First-principles data

[r2SCAN+rVV10] hydrogenated amorphous SiCN with 39 atomic percent hydrogen (simulated as Si36N22C28H54), reaction Si-H + NH3 → Si-NH2 + H2 of one molecule with one Si-H bond, a single 1.49 Å bond taken as typical, Si under attack has 2 Si–H and 2 Si–C bonds, leaving H is bonded to 1 Si (remark: this method missed its lab check on reaction energies; the glass is a bond-switching model; includes a lasting rearrangement of the glass): ΔG_rxn (25 °C, gas-phase byproduct, each gas at 1 bar) = -0.44 eV, ΔG_rxn (400 °C, gas-phase byproduct, each gas at 1 bar) = -0.34 eV, ΔG_rxn (900 °C, gas-phase byproduct, each gas at 1 bar) = -0.26 eV